Task: estimate the r2SCAN+rVV10 result for the reaction Si-H + HBr → Si-Br + H2 of one molecule with one Si-H bond in hydrogenated amorphous silicon carbide (SiC:H) with 42% H (modelled as Si40C44H60) (at one 1.49 Å bond picked for a low transition state, with the attacked Si bonded to 1 H and 3 C, and the leaving H to 1 Si, before the molecule comes) (remark: the glass is a bond-switching model).
Answer: Bader charge of the attacked Si 2.72 e and Bader charge of the leaving H -0.67 e